Calculated properties

* orthorhombic Nb2MnB4 (#71): r2SCAN K_0 234 GPa
* hexagonal NaCdAs (#189): r2SCAN K_0 46 GPa
* Li11Cr3Ti4O18 (C2/m): r2SCAN+U K_0 125 GPa
* Ir2MnGa (P4/mmm): r2SCAN K_0 234 GPa
* monoclinic Co5AsO8 (#12): r2SCAN+U K_0 173 GPa
* trigonal FeOBr (#156): r2SCAN+U+rVV10 K_0 54 GPa
* tetragonal Mn2Co4SiAs (#141): r2SCAN K_0 220 GPa
* trigonal Al5RuO9 (#150): r2SCAN K_0 256 GPa
* CdIn4As4Te (I-4): r2SCAN+rVV10 K_0 55 GPa
* Mg2HfV2O6 (Pnma): r2SCAN+U K_0 155 GPa
* Ca8Ti5Re3O24 (P-1): r2SCAN+U K_0 193 GPa
* orthorhombic CoPd5Ge2Si (#38): r2SCAN K_0 166 GPa
* monoclinic V3O7 (#15): r2SCAN K_0 128 GPa
* Mo2Mn3Si (P63/mmc): PBEsol K_0 268 GPa
* tetragonal YMnO4 (#141): r2SCAN K_0 136 GPa
* orthorhombic Mo2O3 (#60): r2SCAN K_0 280 GPa
* triclinic Cu4FeTiO6 (#2): r2SCAN+U K_0 118 GPa
* rhombohedral Al2S3 (#167): PBEsol K_0 103 GPa
* hexagonal Ti13Ga3B20 (#187): r2SCAN K_0 212 GPa
* triclinic K2Gd3YCl8 (#2): r2SCAN K_0 31 GPa
* cubic MgZrFe4 (#216): PBEsol K_0 160 GPa
* rhombohedral Ni2Fe3GaO8 (#160): r2SCAN+U K_0 191 GPa
* orthorhombic La3RuGe2 (#62): r2SCAN K_0 56 GPa
* orthorhombic LaCu2O3 (#65): r2SCAN+U K_0 128 GPa